Al₃CuIn₂O₈ in P1, no. 1, Hg at the In position (site 2 of 2), site fraction 1/4 / PBE / length of lattice vector a: 3.298 Å / lattice parameter b: 5.816 Å / lattice constant c: 8.590 Å / average bond length at the dopant site (6 nearest neighbors): 2.367 Å / atomic volume change ΔΩ/Ω0: 0.532 %
Ag2GaAlSe4 in I-4, Hg substituting for Ga, 1 in 4 / PBEsol / substitution energy: 1.67 eV
CdLi₂P₂Zn in R3m, no. 160, Bi at the Cd position, 25% Bi substitution / PBE / length of lattice vector a: 4.208 Å / lattice constant c: 21.49 Å / average bond length at the dopant site (10 nearest neighbors): 2.998 Å / atomic volume change ΔΩ/Ω0: 4.386 %
IrO₂ (iridium dioxide) in Pa3̄, no. 205, (0 0 1) surface, 7.3-Å-thick slab / PBE / work function Φ: 5.53 eV
NbC in P63/mmc, (11-20) surface, 4.7 Å film / PBEsol / γ_surf: 3.44 J m⁻²; vs observed: NbC (Fm-3m): mean surface energy 2.35 J/m²
Bi₂MnSe₄ in P1̄, no. 2, Sn at the Bi position (7-fold site), site fraction 1/8 / PBEsol (remark: not the ground state) / substitution energy: -0.20 eV
O₆PbSrTi₂ in Fm3̄m, no. 225 / RPBE / G_VRH: 92.90 GPa / isotropic Young's modulus in the Voigt–Reuss–Hill (VRH) scheme: 233.2 GPa / Poisson's ratio (Voigt–Reuss–Hill average): 0.255 / longitudinal wave speed cL in a polycrystal: 6.652 km s⁻¹ / transverse elastic wave velocity in the polycrystal: 3.814 km s⁻¹ / θD^el: 541.4 K
ScTaMo4 in F-43m, W substituting for Ta, 1 in 4 / PBE / substitution energy: 0.82 eV
NaS₂Yb in R3̄m, no. 166, (112̄0) surface, 3.9-Å-thick slab / r2SCAN / avg. NN distance rNN: 2.577 Å / vertical distance between the film's topmost and bottommost nuclei: 2.171 Å / minimum atomic pair distance r_min: 2.513 Å
NbSiC2 in P3m1, P substituting for C (site 5 of 6), 1 in 18 / PBEsol / substitution energy: -0.06 eV
AgLi₂Pd in Fm3̄m, no. 225, (1 1 0) surface, 8.4-Å-thick slab / LDA / γ_surf: 0.99 J m⁻²
BaCdFP in P4/nmm, no. 129, (1 0 0) surface, 13.1-Å-thick slab / PBE / CBM depth below vacuum: 2.51 eV
AgAl₄ in P6̄m2, no. 187 / revPBE / electronic DOS in a window of about ±0.4 eV centered on the Fermi energy: 0.365 states/eV per atom
Bi₂CaMg₂ in P3̄m1, no. 164, (0001) surface, 15.2-Å-thick slab / PBEsol / γ_surf: 0.55 J m⁻²
CrMo₃N₄ in P6̄m2, no. 187 / WC / electronic DOS in a window of about ±0.4 eV centered on the Fermi energy: 0.532 states/eV per atom
Cd₂SSe in Pmn2₁, no. 31 / PET-OMAD-S (machine-learned potential) / mean atomic volume: 26.4 Å³ per atom